{"formula": "(100)-oriented CsCNS surface", "sg": "Pnma", "case": "thickness t = 4.1 Å", "xc": "r2SCAN", "E_surf [J m-2]": 0.12}
{"formula": "MnCo2", "sg": "P-3m1", "case": "(0001) surface, 5.9 Å film", "xc": "WC", "remark": "doubtful", "WF [eV]": 4.66}
{"formula": "(100)-oriented BaSrHf2O6 surface", "sg": "I-42m", "case": "thickness t = 11.6 Å", "xc": "PBE", "IP [eV]": 5.93}
{"formula": "W2MoS6", "sg": "Cm", "xc": "WC", "calculated lowest direct band-gap energy E_dir [eV]": 1.475}
{"formula": "HInO2", "sg": "Pmn21", "case": "(100) surface, 10.0 Å film", "xc": "PBE+D3", "remark": "doubtful: it includes the strain energy of another functional's geometry", "E_surf [J m-2]": 1.29}
{"formula": "(100)-oriented LiCu2P2 surface", "sg": "I4/mmm", "case": "thickness t = 7.8 Å", "xc": "PBE", "electronic density of states near the Fermi level (within about 0.2 eV) [states/eV per atom]": 0.352}
{"formula": "(110)-oriented MnZn surface", "sg": "Pm-3m", "case": "thickness t = 10.4 Å", "xc": "PBEsol", "magnetization M [μ_B/atom]": 1.55}
{"formula": "CaIn", "sg": "I4/mmm", "case": "(100) surface, 7.3 Å film", "xc": "PBEsol", "E_surf [J m-2]": 0.93}